{"compound": "a 6-atom Ta cluster on Si(111), with one CH3 on each top Si atom", "system": "lowest form found, unreacted with the surface", "method": "DFT-PBEsol", "remark": "the same calculation in r2SCAN+rVV10 missed its lab check; may include a change of the surface itself; rests on an intact structure that is metastable against reacting with the surface", "energy per atom to break the cluster up completely into isolated adatoms on the surface [eV]": 5.36, "adatom detachment energy (one atom, final state an isolated adatom) [eV]": 6.53}
{"compound": "Al5 cluster on W(110)", "system": "best structure from the search, no reaction with the substrate", "method": "RPBE", "remark": "the same calculation in r2SCAN+rVV10 missed its lab check", "energy per atom to break the cluster up completely into isolated adatoms on the surface [eV]": 0.32, "adatom detachment energy (one atom, final state an isolated adatom) [eV]": 0.36, "formation energy per atom with respect to bulk metal [eV]": -0.73, "energy released per atom on forming the adsorbed cluster from free gas-phase atoms (positive if exothermic) [eV]": 3.89, "E_frag (3 + 2 atoms, fragments adsorbed) [eV]": 0.53}
{"compound": "a 4-atom Mo cluster on Ir(111)", "system": "lowest form found, unreacted with the surface", "method": "DFT-PBEsol", "remark": "the same calculation in r2SCAN+rVV10 missed its lab check; rests on an intact structure that is metastable against reacting with the surface", "energy per atom to break the cluster up completely into isolated adatoms on the surface [eV]": 0.36, "adatom detachment energy (one atom, final state an isolated adatom) [eV]": 0.30, "formation energy per atom with respect to bulk metal [eV]": 0.92, "energy released per atom on forming the adsorbed cluster from free gas-phase atoms (positive if exothermic) [eV]": 6.20, "E_frag (2 + 2 atoms, fragments adsorbed) [eV]": 1.52}
{"compound": "aluminum cluster (n = 4) on a bare TiN(111) substrate with an titanium-terminated surface", "system": "best structure from the search, no reaction with the substrate", "method": "RPBE", "remark": "the same calculation in r2SCAN+rVV10 missed its lab check; a larger cell may hold a lower, longer shape; the program warned about an electronic state; the slab's magnetism may be an artefact", "energy per atom to break the cluster up completely into isolated adatoms on the surface [eV]": 0.40, "adatom detachment energy (one atom, final state an isolated adatom) [eV]": 0.44}
{"compound": "Ir_4 cluster on the clean RuO2(110) surface", "system": "best structure from the search, no reaction with the substrate", "method": "DFT-PBEsol", "remark": "the same calculation in r2SCAN+rVV10 missed its lab check; rests on an intact structure that is metastable against reacting with the surface; the slab's magnetism may be an artefact", "energy per atom to break the cluster up completely into isolated adatoms on the surface [eV]": 1.61, "adatom detachment energy (one atom, final state an isolated adatom) [eV]": 3.06, "E_frag (2 + 2 atoms, fragments adsorbed) [eV]": 3.16}
{"compound": "Bi_4 cluster on the clean AlN(10-10) surface", "system": "best structure from the search, no reaction with the substrate", "method": "rev-vdW-DF2", "remark": "the same calculation in r2SCAN+rVV10 missed its lab check", "energy per atom to break the cluster up completely into isolated adatoms on the surface [eV]": 0.89, "adatom detachment energy (one atom, final state an isolated adatom) [eV]": 1.49, "energy released per atom on forming the adsorbed cluster from free gas-phase atoms (positive if exothermic) [eV]": 3.08, "E_frag (2 + 2 atoms, fragments adsorbed) [eV]": 0.68}
{"compound": "Bi2 cluster on Ti(0001)", "system": "best structure from the search, no reaction with the substrate", "method": "DFT-PBEsol", "remark": "the same calculation in r2SCAN+rVV10 missed its lab check; the program warned about an electronic state; the slab's magnetism may be an artefact", "energy per atom to break the cluster up completely into isolated adatoms on the surface [eV]": 0.05, "adatom detachment energy (one atom, final state an isolated adatom) [eV]": 0.10, "energy released per atom on forming the adsorbed cluster from free gas-phase atoms (positive if exothermic) [eV]": 4.53}
{"compound": "a 5-atom Co cluster on α-cristobalite SiO2(101) with 4.9 F per nm²", "system": "lowest form found, unreacted with the surface", "method": "r²SCAN+rVV10", "remark": "this method missed its lab check; rests on an intact structure that is metastable against reacting with the surface", "energy per atom to break the cluster up completely into isolated adatoms on the surface [eV]": 2.10, "adatom detachment energy (one atom, final state an isolated adatom) [eV]": 3.06, "energy released per atom on forming the adsorbed cluster from free gas-phase atoms (positive if exothermic) [eV]": 2.38, "E_frag (3 + 2 atoms, fragments adsorbed) [eV]": 3.55}